Computed values

A neutral Pt-on-Ga antisite (site 3 of 3) in Y2Pt3CuGa4 [P-4m2] (30-atom cell) was studied in r2SCAN+SOC, where its density of states within about 0.4 eV of the Fermi level equals 0.486 states/eV per atom.
the lanthanum yttrium scandium telluride La2Y3ScTe6 [P-1, #2] was studied in DFT-HSE06, where its density of states within about 0.4 eV of the Fermi level equals 0.553 states/eV per atom.
A neutral native arsenic interstitial in In7GaAs5Sb3 [R3m, #160] (48-atom supercell, referenced to the pure elements) was studied in r2SCAN+D4 (remark: doubtful: it includes the strain energy of another functional's geometry), where its formation energy equals 2.40 eV.
The (001) surface of ZrNb2Mo2 [Cmcm] (9.3 Å film) was studied in DFT-r2SCAN, where its surface energy equals 2.26 J/m².
Ag2InSbSe4 [Aem2, #39] was studied in DFT-r2SCAN, where its formation energy equals -0.31 eV per atom.
A (10-10)-cut slab of BaCa3Pd intermetallic (thickness ≈ 14 Å, indices referred to the ordered cell, La substituted for the outermost Ba) was studied in DFT-PBEsol, where its theoretical band gap equals 0.00 eV.
Se substituting for O in Ba2MgB2O6 [R-3m] (1 in 24) was studied in DFT-PBEsol, where its theoretical widest gap near the Fermi level equals 4.023 eV and its theoretical gap between filled and empty levels equals 4.023 eV.
Within DFT-PBEsol, a neutral gold antisite on the aluminum site in ZrNiAuAl intermetallic [P-6m2, #187] (32-atom supercell, referenced to the pure elements) is found to have a formation energy of 1.08 eV.
Rh substituting for Ge (site 2 of 2) in GeS2 [Fdd2] (1 in 12) was studied in DFT-r2SCAN, where its lattice constant a equals 10.57 Å, its lattice constant b equals 22.80 Å, its lattice constant c equals 8.365 Å, its mean distance from the doped site to its 4 nearest neighbours equals 2.275 Å and its change in volume per atom equals 0.036 %.
A (10-10)-oriented surface of CaNi2Ga intermetallic [P6_3/mmc, #194] (10.6 Å thick layer) was studied in DFT-PBEsol, where its surface energy equals 1.76 J/m².
Within r2SCAN+rVV10, copper replacing antimony in rhombohedral Sb2Te3 (25% Cu substitution) is found to have a lattice constant a of 4.165 Å, a lattice constant c of 29.39 Å, a mean distance from the doped site to its 6 nearest neighbours of 2.798 Å and a change in volume per atom of -10.28 %.
The (110) surface of ZrTiCoPd [P4mm] (6.3 Å film) was studied in EAM (force field), where its surface energy equals 1.69 J/m².
Within DFT-HSE06, a neutral native tellurium interstitial in CdGeTeO6 [P312, #149] (27-atom simulation cell) is found to have a theoretical widest gap near the Fermi level of 2.975 eV and a theoretical gap between filled and empty levels of 2.975 eV.
the sodium palladium nickel oxide Na2PdNiO4 [P2/m, #10] was studied in DFT-PBEsol, where its density of states within about 0.4 eV of the Fermi level equals 0.351 states/eV per atom, its spin polarisation near the Fermi level equals 26.90 %, its shear modulus (Hill average) equals 60.13 GPa, its Young's modulus (Hill average) equals 154.5 GPa, its largest spin moment on one atom equals 1.409 μB and its Poisson's ratio (Hill average) equals 0.284.
Within DFT-r2SCAN, a neutral tin monovacancy (site 2 of 3) in Sr2Zn5Sn3 intermetallic [P4mm, #99] (30-atom simulation cell) is found to have a mean outward shift of the defect site's first shell of neighbours of -0.299 Å and a largest shift of a host atom of 0.327 Å.
Fe2PtNi5 intermetallic [Pbam, #55] was studied in EAM (force field), where its elastic Debye temperature equals 359.9 K.
Within HISS, Co3Cu intermetallic [R-3m, #166] is found to have a density of states within about 0.2 eV of the Fermi level of 0.270 states/eV per atom, a spin polarisation near the Fermi level of -30.10 % and a largest spin moment on one atom of 2.072 μB.
La6Ag2Zn [P-3m1] was studied in DFT-PBEsol (remark: without LO-TO splitting), where its highest zone-center phonon frequency equals 119 cm⁻¹.
A neutral copper monovacancy (next to 8 Al and 2 Ir) in RuIrCu2Al8 intermetallic [P422, #89] (48-atom simulation cell) was studied in DFT (LDA), where its density of states within about 0.4 eV of the Fermi level equals 0.438 states/eV per atom.
Niobium replacing scandium in ScAu2Zn intermetallic [Fm-3m, #225] (12.5% Nb substitution) was studied in DFT-PBEsol, where its density of states within about 0.4 eV of the Fermi level equals 0.466 states/eV per atom.
Within DFT-HSE06, a neutral H interstitial in WTiSn2S8 [C2/m] (24-atom cell) is found to have a density of states within about 0.4 eV of the Fermi level of 0.260 states/eV per atom.
a (110)-oriented NiPS surface [Pca2_1, #29] (7.7 Å thick layer) was studied in DFT-PBEsol, where its work function equals 5.17 eV.
Experiment gives CaF2 (fluorite, Fm-3m) a surface energy of 0.45 J/m² (controlled cleavage). A (311)-oriented surface of calcium fluoride CaF2 [Fm-3m, #225] (6.5 Å thick layer) was studied in vdW-DF3-opt2 (remark: doubtful: it includes the strain energy of another functional's geometry), where its surface energy equals 1.02 J/m².
A (110)-cut slab of SrSc4Zn5 intermetallic (thickness ≈ 7 Å, indices referred to the ordered cell, Ca substituted for the outermost Sr) was studied in DFT-r2SCAN, where its theoretical band gap equals 0.00 eV.